Computed values

Calculations on the reaction Ge-Se + HCl → Ge-Cl + H-Se of one molecule with one Ge-Se bond in GeSe (amorphous) (at one Ge–Se bond (2.41 Å) chosen for its low-lying transition state, where the attacked Ge has 1 Se and 3 Ge neighbors and the leaving Se has 2 Ge neighbors and a bond angle of 113°) with transition-state theory on r²SCAN+rVV10 (remark: not checked against measurements; a learned potential made the glass; may be several orders of magnitude too high; the attacked bond doesn't fully break; no tunnelling or back reaction) yield a log₁₀ k (k in s⁻¹, from the reactant complex, 25 °C) of -0.8 and a log₁₀ of the pseudo-first-order rate constant per bond in s⁻¹, in equilibrium with gas at 1 bar and 25 °C of -0.8.
With r²SCAN+rVV10, we obtain for polar o-Hf$_{0.5}$Zr$_{0.5}$O$_{2}$ co-doped on the cation sublattice with La (12.5%) and Mo (6.25%) (relaxed lattice parameters and positions (zero stress), one Hf$_{13}$Zr$_{13}$La$_{4}$Mo$_{2}$O$_{64}$ SQS, no configurational averaging) a ⟨ε^S⟩, static relative permittivity of 28.2, a clamped static relative permittivity along a (long axis) of 21.8, a κ along b (static, fixed strain) of 31.5 and a polar-axis (c) static dielectric constant, strain-clamped of 31.2.
Calculations on Fe on Ga's site next to S on N's site in wurtzite GaN (space group P63mc) (charge 0, spin 2, about Cs symmetry) with r²SCAN on HSE06 geometries yield a net unpaired spin on all iron atoms combined of 3.47 electrons, a net unpaired spin on all gallium atoms combined of 0.09 electrons, a net unpaired spin on all nitrogen atoms combined of 0.38 electrons and a net unpaired spin on all sulfur atoms combined of 0.07 electrons.
With r²SCAN+rVV10, we obtain for a shorted capacitor of wurtzite Al0.75Sc0.25N (0001) between V(110) electrodes (8 cation planes thick, ordered alloy with zigzag chains of the rarer cation, bcc V strained to fit the film, single domain) (remark: this method missed its lab check; the electrode is strained by up to 5.3%; an interface reacted; includes any change in the interface's bonding) a change in electron barrier height on polarisation reversal (pointing away from the electrode minus towards it) of -0.60 eV and an effective charge-screening length l$_{eff}$ of -0.022 angstrom.
With DD-r²SCAN, we obtain for the point defect Cl$_\text{O}$ in cubic Y$_{2}$O$_{3}$ (space group No. 206) (M$_{tot}$ = 1 μ_B at q = 0, M$_{tot}$ = 2 μ_B at q = -1) (remark: from an extrapolated curve; such barriers missed their lab check, and real ones can be far lower) a classical electron-capture energy barrier from the crossing of the configuration-coordinate curves, initial charge 0 of 0.03 eV and a Marcus electron-capture barrier, q = 0 of 0.03 eV.
With r²SCAN on r²SCAN+rVV10 geometries, we obtain for an N atom (in C6H17HfN3; bonded to 2 C and Hf, and to Hf of the surface; N-C 1.38 to 1.47 Å, N-Hf 2.25 Å, N-surface Hf 2.39 Å) of the adsorbed product of the step O-Hf(NMe2)3* + O → O-Hf(NMe2)2(NMeCH2)* + OH (earlier: Hf(NMe2)4 binds at O-H and loses NMe2 as HNMe2) on hydroxylated monoclinic HfO2(-111), with 2.3 terminal OH and 2.3 bridging OH per nm² (coverage 0.76 per nm²) (remark: the product may have lower forms) a Bader charge on N in the ground state of -1.36 e, a Bader charge on core-ionised N, counting the hole's positive charge of -1.25 e, a local spin moment m$_{s}$(N) in the ground state of 0.12 Bohr magnetons, a local spin moment of N in the presence of the core hole of 0.07 Bohr magnetons and a core-hole-induced increase in the adsorbate's Bader electron count (overestimates CT) of 0.23.
Calculations on an O atom (of a hydroxyl; neighbours In at 2.16 Å (which has 6 O), In at 2.28 Å (5 O), In at 2.40 Å (6 O); H at 1.028 Å; 1.03 Å from the defect) at interstitial H (charge -1; as a hydroxyl; nearest metals In at 2.3 Å, In at 2.7 Å, In at 2.7 Å, In at 2.8 Å and In at 3.1 Å) in amorphous In2O3 with r²SCAN ΔSCF (remark: a learned potential made the glass; it may ionize in a larger cell; metals trap two of the electrons, and in HSE06 such forms are almost never as stable as charge +1; includes a lasting rearrangement of the glass; without the cell's charged background, about 0.2 eV higher per unit of positive charge) yield an O 1s core-level binding energy shift relative to the O average in the defect-free film of 0.48 eV.
Calculations on I$_\text{i}$ diffusion in TiSi$_{2}$ (space group No. 63) (I displacing Si from its lattice site at rest, top saddle point for migration within (010), 2 Ti + 8 Si neighbours, Si host atoms off their ideal sites) with r2SCAN meta-GGA yield a partial charge on iodine from Bader analysis of -0.57 e and a volume of the I atom's Bader basin of 22.8 Å3.
Calculations on the third intermediate of the wet etch of SiO$_{2}$ by aqueous HF, for cleavage of the Si-O bond of the cluster Si(OSiH$_{3}$)$_{2}$(OH)-OH (3 further explicit waters, etchant at 1 mol/L, associative path; at this point: adduct) with ωB97M-V/SMD//B3LYP-D4 yield a Wiberg bond index of the Si–O bond to the leaving group of 0.42, a net atomic charge of the silicon centre from intrinsic atomic orbitals of 1.92 e, a net atomic charge of the leaving O from IAO population analysis of -0.72 e and a bond order (Wiberg) of the new Si–F linkage of 0.49.
With r²SCAN ΔSCF on r²SCAN+rVV10 geometries, we obtain for a C atom (in C10H10O3Sc; bonded to H, 2 C and Sc; C-C 1.41 to 1.42 Å, C-Sc 2.45 Å; one of 5 alike) of the adsorbed product of the step O-Sc(C5H5)2* + O3 → O-Sc(C5H5)(C5H5O3)* (earlier: ScCp3 binds at O-H and loses Cp as CpH) on α-cristobalite SiO$_{2}$(101) surface with 4.9 single silanol groups per nm² (adsorption density 0.61 nm⁻²) (remark: its lab check passed, but had no case like this; the product may have lower forms) an E$_{B}$(C 1s) (adsorbate-free surface E$_{vac}$ = 0, calibrated to one experimental line) of 289.75 eV.
With BEEF-vdW on rev-vdW-DF2 geometries, we obtain for an ordered monolayer of the alcohol C4H10O (R-OH → RO* + H*, R = butyl, H* on a surface anion) on rutile SnO$_{2}$, clean (110) surface (grafting density 4.66 molecules/nm², 2 per simulation cell) (remark: not checked against measurements; sensitive to the slab's thickness; protons moved, so the layer isn't quite the equation's product) a reaction energy per molecule relative to the uncoated surface and gas-phase molecules (negative = favorable) of -1.27 eV.
Calculations on the band of the Hf-N stretch of NH bonded to Hf and Si (one mode per cell) at the reacting site after the step N-H* + HfCl4 → N-HfCl3* + HCl on Si(100)-(2×1) with 0.5 ML NH$_{2}$ and 0.5 ML H (one of each on every dimer, NH$_{2}$ all on one side of the row) (A$_{cell}$ = 1.2 nm²) with rev-vdW-DF2 (remark: not checked against measurements; the product may have lower forms) yield an IR intensity per cell with the field normal to the surface of 0.2 km/mol.
With harmonic transition-state theory on r²SCAN+rVV10//rev-vdW-DF2, we obtain for the dissociation of Al(CH$_{3}$)$_{3}$* into Al(CH$_{3}$)$_{2}$* and CH$_{3}$* on the Al-terminated RuAl(100) slab precovered by CO at 11.2 per nm² (lateral cell area: 1.07 nm²) (remark: the same calculation in rev-vdW-DF2 missed its lab check on clean surfaces' barriers; the layer rearranges into a higher form than its reference, and a lower one may exist; an adsorbed state may be short-lived; the surface itself rearranges; the path may rise further; only an estimate, as no saddle converged) a log10 of the reverse reaction rate per site in s⁻¹ at unit coverages and 300 °C of -9.2.
With r²SCAN+rVV10, we obtain for a surface O atom (bonded to 2 Zn, and to Cl of the adsorbate; level with the adsorbate-free surface's top heavy atom) beside reacted ClF3 (split into ClF2 (on O and Zn) and F (on Zn)) on unfunctionalized (10-10) face of ZnO in the wurtzite structure (adsorption density 0.75 nm⁻²) (remark: other products may be lower) a shortest O–Zn bond length of 2.10 angstrom, a longest O–Zn bond length of 2.13 angstrom and a surface–adsorbate O–Cl bond length of 1.56 angstrom.
With optB88-vdW//rev-vdW-DF2, we obtain for HCHO adsorbed on Mo(110) precovered with 1.1 PhMe per nm² (lateral cell area: 1.75 nm²) (remark: the same calculation in rev-vdW-DF2 missed its lab check on clean surfaces) an adsorption energy, with more negative values meaning stronger binding of -2.35 eV.
Calculations on the Ge-Si oxidation reaction of Ge(GeH$_{3}$)(SiH$_{3}$)(OH)-SiH$_{3}$ (a molecular model of SiGe) with aqueous peroxyacetic acid (microsolvated by 3 additional H2O, c(etchant) = 1 mol/L, oxidation in multiple steps) with B3LYP-D4/C-PCM (remark: this method missed its lab check; the vibrations don't confirm a saddle; ωB97M-V's barriers for Ge and SiGe are far above those from measured etch rates) yield an increase in Gibbs energy at 25 °C across the pair of points setting the barrier in ωB97M-V of 65.1 kJ/mol.